wz-GaN:Ca,Zr with 16.7% Ca and 16.7% Zr as percentages of all cation sites, cell and ions relaxed to zero stress, single Ga₃₂Ca₈Zr₈N₄₈ SQS cell; HSE06 (remark: not checked against measurements); k_t² 6.0 %
second intermediate in the aqueous cleavage of the Ga-O bond of Ga(OH)2(H2O)-OSi(OH)3 (a cluster model of a silicate of Ga) by F⁻, 3 further explicit waters, etchant at 1 mol/L, a path on which the metal first binds the new group; at this point: with the bond whole and a new group other than water on the metal; B3LYP-D4/C-PCM; Ga(central)–O(leaving) bond length 2.283 Å; length of the new Ga-F bond 1.894 Å; angle between the newly bound group and the leaving group at the reaction center 180 degrees
atomic chlorine incorporated interstitially just below the Si-terminated (111) facet of NiSi₂, Cl areal density 2.0 nm⁻², energetically preferred site between 2.58 and 5.16 Å deep; rev-vdW-DF2 (remark: a whole plane shifted sideways, so it may depend on the slab's size); lowest of the three Cl normal-mode frequencies in a rigid host 201 cm-1; ν_mid(Cl) (middle of 3 modes, fixed host) 301 cm-1; Cl vibrational frequency (highest of three modes, frozen lattice) 369 cm-1
the gas-phase ion-pair formation e⁻ + SiClBr → SiBr⁺ + Cl⁻ + e⁻; r2SCAN-D4//ωB97X-D3(BJ) (remark: not checked against measurements); thermochemical threshold E_th(0 K) 8.23 eV
isolated Cu adatom on Ir(111) under 1.5% biaxial compressive strain; r2SCAN+rVV10 (remark: this method missed its lab check on metal adatoms); adatom adsorption energy E_ads (gas-phase atom as zero, negative if bound) -3.632 eV
gaseous GaH3(NMe3), name: trihydrido(trimethylamine)gallium; ωB97X-D3(BJ); Ga–H distance (center to ligand) 1.585 Å; r(Ga-N) 2.125 Å; H–Ga–H interatomic angle 117 degrees; ∠H–Ga–N 99 degrees
wurtzite GaN (P6₃mc, No. 186), N self-interstitial, charge +1, spin 1, about Cs symmetry, nucleus: N with 4 Ga at 1.91 to 1.96 Å, 2.87 Å from the atom with the most spin, mean of 4 alike; HSE06; isotropic part of the nitrogen-14 hyperfine tensor 3.42 MHz; axial part b of the ¹⁴N hyperfine interaction (A∥ = a_iso + 2b) 0.89 MHz; ¹⁴N nuclear quadrupole coupling constant 0.49 MHz; nuclear quadrupole coupling asymmetry η 0.87; N↑ − N↓ in the atom's Voronoi cell 0.030 electrons; atomic s spin population ρ_s (PAW sphere) 0.003 electrons
amorphous In-Ga-Zn oxide (In:Ga:Zn = 3:1:2), O atom (bonded to 2 In and 2 Ga at 1.91 to 2.43 Å), defect-free, quenched sample 7; r2SCAN with semicore states (remark: such values missed their lab check; a learned potential made the glass); electric quadrupole coupling constant C_Q of the O-17 nucleus 4.68 MHz
non-crystalline In–Ga–Zn oxide with [In]:[Ga]:[Zn] = 2:1:1, Zn atom (bonded to 4 O; 3.26 Å from the defect) at interstitial H (charge -1; as H on metal; nearest metals Ga at 1.7 Å, Ga at 1.7 Å, Ga at 2.8 Å, Ga at 3.1 Å and Zn at 3.3 Å); r²SCAN (remark: not checked against measurements; a learned potential made the glass; usually not the lowest form at this charge; without the cell's charged background, about 0.2 eV higher per unit of positive charge; with the core hole its sign may differ); Zn 1s binding energy shift without final-state effects, relative to the Zn average in the defect-free film 0.14 eV; Zn 1s binding energy shift without final-state effects, relative to the same atom in the absence of the defect 0.06 eV
Si (Fd-3m, No. 227), (111) coherent twin boundary, ε_zz = −3% (z ∥ plane normal), enthalpy at the corresponding fixed σ_zz, repeat distance 34 Å; r²SCAN (remark: not checked against measurements); calculated reference band gap, defect-free bulk 0.481 eV
[Ru(C₂O₄)(H₂O)₄] in aqueous solution, octahedral, singlet, ligand bound by 2 carboxyl O; ligand, in any protonation state: oxalate; B3LYP-D4/C-PCM with no outer waters; distance from the Ru center to the coordinated carboxyl oxygen 2.079 Å; shortest Ru–OH2 bond length 2.140 Å; length of the longest ruthenium–water bond 2.171 Å
single Sb_Si defect 0.5 Å beneath the Si-terminated t-MoSi₂(112) surface; BEEF-vdW on rescaled rev-vdW-DF2 geometries (remark: the same calculation in rev-vdW-DF2 missed its lab check on pure metals); formation energy of substitutional Sb at the Si site relative to SbH₃(g) − 3/2 H₂(g) and Si(s) -1.40 eV; E_seg (vs. equivalent site 4.4 Å deep, negative when this site is preferred) -1.92 eV
reduced-density amorphous InGaZnO₄ (ρ = 4.75 g cm⁻³), In atom (neighbours O at 2.09, 2.09, 2.14, 2.19 and 2.27 Å; nearest metal Zn at 2.90 Å; 4.08 Å from the defect) at an O vacancy holding one H (charge 0; as H on metal; the missing O was bonded to 2 In and 1 Ga; nearest metals Ga at 1.7 Å, In at 1.9 Å, Ga at 3.3 Å, In at 3.4 Å and Zn at 3.7 Å); LAK on r2SCAN geometries (remark: not checked against measurements; a learned potential made the glass; the isotropic part lacks core polarization; this form is never the stable one in HSE06); isotropic ¹¹⁵In HFCC 216 MHz; ¹¹⁵In A-tensor principal value (smallest by absolute value) 209 MHz; middle eigenvalue of the In-115 hyperfine matrix (ordered by magnitude) 210 MHz; largest-magnitude principal value of the ¹¹⁵In hyperfine tensor 229 MHz
t-phase HfO₂ (P42/nmc) with 18.8% Ga (cation-site basis) and 4.69% compensating O vacancies (O-site basis), cell and ions relaxed to zero stress, single Hf₂₆Ga₆O₆₁ SQS cell; r²SCAN (remark: not checked against measurements; the tetragonal cell is distorted, and is tetragonal only on average); pseudocubic short-axis length 5.040 Å; length of the middle pseudocubic axis 5.071 Å; longest pseudocubic axis 5.163 Å
non-crystalline In-Zn oxide of metal composition In:Zn = 1:3, O atom (bonded to 1 In and 3 Zn; 3.21 Å from the defect) at an O vacancy holding two H (charge 0; as two H on metals; the missing O was bonded to 2 In and 2 Zn; nearest metals Zn at 1.9 Å, Zn at 2.3 Å, In at 2.4 Å, In at 2.6 Å and Zn at 2.7 Å); r²SCAN (remark: such values missed their lab check; a learned potential made the glass; includes a lasting rearrangement of the glass); electric quadrupole coupling constant C_Q of the O-17 nucleus -1.75 MHz; asymmetry parameter of the nuclear quadrupole interaction 0.52
a Si dangling bond (backed by three Si) with P in place of the Si near the interface of HfO2 on Si(001), 0.6 Å into the Si from interface 1, the upper (001) face of Si against HfO2; r²SCAN (remark: one site in one model; shallow levels aren't counted); stable charge state throughout the Si band gap 0.00 e